Simulation summary

formula; symmetry; system; measured; method; result
BaGa2MoS6; C2/c, monoclinic; -; -; r2SCAN; "density 4.02 g/cm³; energy above competing phases 224 meV/atom; cohesive energy 4.16 eV/atom"
Ga3P4; Cmc21, orthorhombic; -; -; r2SCAN+rVV10; "density 4.02 g/cm³; energy above competing phases 52 meV/atom; cohesive energy 3.72 eV/atom; states at Fermi level 0.02 per eV per atom"
LuGa3O6; Pna21; -; -; r2SCAN; "density 7.03 g/cm³; energy above competing phases 71 meV/atom; cohesive energy 5.47 eV/atom"
KSbTe2; C2/c, monoclinic; -; -; vdW-DF-cx; "density 4.52 g/cm³; energy above competing phases 54 meV/atom"
MgBe8P6; P2/m; -; -; r2SCAN; "density 2.30 g/cm³; energy above competing phases 15 meV/atom; cohesive energy 3.89 eV/atom"
Ti2SnO4; Pmma, orthorhombic; -; -; r2SCAN+U+rVV10; "density 5.07 g/cm³; energy above competing phases 47 meV/atom; states at Fermi level 0.12 per eV per atom"
Ca2Ag2O3; Cmme, orthorhombic; without spin polarization; -; r2SCAN; "density 4.95 g/cm³; cohesive energy 4.44 eV/atom"
Zr3O2; Amm2, orthorhombic; -; -; r2SCAN; "density 6.70 g/cm³; energy above competing phases 31 meV/atom; cohesive energy 6.87 eV/atom; states at Fermi level 0.17 per eV per atom"
SiSe2; I-42d, tetragonal; -; "SiSe2 (Ibam): density 3.65 g/cm³; SiSe2 (phase not stated): cohesive energy 3.61 eV per atom (heats of formation)"; r2SCAN; "density 3.89 g/cm³; energy above competing phases 17 meV/atom; cohesive energy 3.75 eV/atom"
Ba2NiAlN3; C2/m, monoclinic; -; -; r2SCAN; "density 5.52 g/cm³; energy above competing phases 277 meV/atom; cohesive energy 4.45 eV/atom"
Y2GeAs3; P-3m1; -; -; r2SCAN; "density 5.61 g/cm³; energy above competing phases 265 meV/atom; cohesive energy 4.42 eV/atom; states at Fermi level 0.61 per eV per atom"
α-V4As3; -; -; -; r2SCAN; "density 6.62 g/cm³; energy above competing phases 23 meV/atom; cohesive energy 4.51 eV/atom; states at Fermi level 0.51 per eV per atom"
MgAlSb; P3m1, trigonal; -; -; r2SCAN+rVV10; "density 3.90 g/cm³; energy above competing phases 59 meV/atom; cohesive energy 3.05 eV/atom; states at Fermi level 0.11 per eV per atom"
Y2UFe6Ru3B6; R-3m, rhombohedral; -; -; r2SCAN; "density 8.72 g/cm³; energy above competing phases 104 meV/atom; cohesive energy 5.76 eV/atom; states at Fermi level 0.51 per eV per atom"
MgNi2Bi; Amm2, orthorhombic; -; -; r2SCAN+rVV10; "density 8.45 g/cm³; energy above competing phases 115 meV/atom; cohesive energy 3.59 eV/atom; states at Fermi level 0.56 per eV per atom"
ordered Hg0.2Cd0.8Te; R3m, rhombohedral; -; -; r2SCAN+rVV10; "density 6.18 g/cm³; energy above competing phases 2 meV/atom; cohesive energy 2.30 eV/atom"
Mn4Al2B4O12Te; I-42m; -; -; r2SCAN+U; "density 3.81 g/cm³; energy above competing phases 9 meV/atom"
CaMo4Au2; I4/mmm, tetragonal; -; -; r2SCAN; "density 10.39 g/cm³; energy above competing phases 837 meV/atom; cohesive energy 3.98 eV/atom; states at Fermi level 0.53 per eV per atom"
LaAg2InO4; P-3, trigonal; without spin polarization; -; r2SCAN; "density 6.81 g/cm³; cohesive energy 4.69 eV/atom"
MgFeAs; P4/nmm, tetragonal; -; -; PBEsol; "density 5.73 g/cm³; energy above competing phases 56 meV/atom; states at Fermi level 0.87 per eV per atom"
Nd2NiPtO6; P21/c, monoclinic; -; -; r2SCAN; "density 8.74 g/cm³; energy above competing phases -17 meV/atom"
Nb3Mo2C; P21/m, monoclinic; without spin polarization; -; r2SCAN; "density 8.70 g/cm³; cohesive energy 6.60 eV/atom; states at Fermi level 0.571 per eV per atom"
Ti2Cr2GaC3; P63/mmc, hexagonal; -; -; PBEsol; "density 6.10 g/cm³; energy above competing phases -7 meV/atom; states at Fermi level 0.55 per eV per atom"
Cr2CoGa; P2/m, monoclinic; -; -; r2SCAN; "density 7.66 g/cm³; energy above competing phases 21 meV/atom; cohesive energy 3.71 eV/atom; states at Fermi level 0.40 per eV per atom"
Ga2V3S6; P-3m1; -; -; r2SCAN; "density 3.88 g/cm³; energy above competing phases 11 meV/atom; cohesive energy 4.50 eV/atom"
TiInC; P21/m; -; -; r2SCAN; "density 6.21 g/cm³; cohesive energy 5.53 eV/atom; states at Fermi level 0.23 per eV per atom"
Ti4GaB6; P-6m2; -; -; r2SCAN; "density 4.91 g/cm³; energy above competing phases 7 meV/atom; cohesive energy 6.34 eV/atom; states at Fermi level 0.18 per eV per atom"
Mo3CoP4; P63/mmc, hexagonal; -; -; r2SCAN+rVV10; "density 7.15 g/cm³; energy above competing phases 0 meV/atom; cohesive energy 5.33 eV/atom; states at Fermi level 0.32 per eV per atom"
ScSbN; P4mm, tetragonal; -; -; r2SCAN+rVV10; "density 5.69 g/cm³; energy above competing phases 44 meV/atom; cohesive energy 5.40 eV/atom; states at Fermi level 0.16 per eV per atom"
CaBi2; Cmcm; -; -; r2SCAN+rVV10; "density 8.29 g/cm³; energy above competing phases -14 meV/atom; cohesive energy 3.07 eV/atom; states at Fermi level 0.29 per eV per atom"
ordered GaAs0.8P0.2; P21, monoclinic; -; -; r2SCAN+rVV10; "density 5.13 g/cm³; energy above competing phases 13 meV/atom; cohesive energy 3.54 eV/atom"
Ga5TiO4; C2/m, monoclinic; -; -; r2SCAN; "density 5.28 g/cm³; energy above competing phases 59 meV/atom; cohesive energy 4.67 eV/atom; states at Fermi level 0.10 per eV per atom"